First-principles data

PBEsol predicts that a (0001)-oriented surface of A-gadolinium(III) oxide (thickness t = 5.8 Å) has a highest spin moment of any atom of 6.776 Bohr magnetons.